DFT results

cubic Dy2O3, Re_Dy defect, on the 8a site with 6 O neighbours at a mean 2.28 Å by r2SCAN meta-GGA (remark: the spin is unsure) -> number of unpaired electrons outside 4f shells in charge state +4 0.0, number of unpaired electrons outside 4f shells in charge state +3 1, number of unpaired electrons outside 4f shells in charge state +2 2, number of unpaired electrons outside 4f shells in charge state +1 3, number of unpaired electrons outside 4f shells in charge state 0 2, number of unpaired electrons outside 4f shells in charge state -1 1